Cd₄SnBi₄ [I-4, no. 82] was studied in r²SCAN, where its theoretical density equals 6.06 g/cm3 and its cohesive energy of the solid equals 1.72 eV atom⁻¹.
MgInGaTe₄ [I-4, no. 82] (gap: HSE06, wavelength: 589, thickness: 500) was studied in HSE06 (with PBE's spin-orbit coupling added), where its calculated lowest direct gap minus fundamental gap (SOC included) equals 0.00 eV.